Crystal & System & Theory & Remark & Reaction energy to the adsorbed products [eV] & ΔE$_{r}$ (gaseous product desorbed) [eV] & E$_{des}$ of the gaseous product [eV] \\
\hline
amorphous SiO$_{2}$ with 4.1 OH/nm² & reaction C5H10F3OSi* + H* → C5H11F3OSi at a full inhibitor layer of (dimethylamino)dimethyl(3,3,3-trifluoropropyl)silane (bound by SiMe2(C2H4CF3)(NMe2) + H* → SiC5H10F3* + C2H7N; 2.1 per nm²), 1.45 nm² periodic slab model & r2SCAN+rVV10 & this method missed its lab check on layers' densities and losses; one patch of a glass that a learned potential made; the reference surface relaxed to a lower form; the slab has a lower form & 2.10 & 2.99 & 0.88 \\